Computed values

- TiWB2 in Pmc21, (010) surface, 9.0 Å film: HISS density of states N(E) averaged over approximately E_F ± 0.2 eV 0.345 states/eV per atom
- As11 Au3 Ba6 Cu9 Zn1 in C222: r2SCAN meta-GGA lattice constant a 6.350 Å, b-axis lattice constant 19.00 Å, c-axis lattice parameter 10.29 Å